Computed values

With r²SCAN-L, we obtain for Hf3Ta5 (P4/mmm) a density of states within about 0.2 eV of the Fermi energy of 1.452 states/eV per atom.